DFT results

Task: estimate the HSE result for tetragonal Nb-Pt compound Nb3Pt2 (I4/mmm).
Answer: cell volume per atom 16.4 A^3/atom

Task: estimate the r²SCAN result for tetragonal magnesium palladium selenide (MgPd5Se) (P4/mmm).
Answer: phonon-limited basal-plane resistivity at room temperature 33.15 uOhm cm, phonon-limited electrical resistivity ρc at room temperature 20.26 uOhm cm, λe-ph 0.281 and electron mean free path λ (300 K) 10.11 nm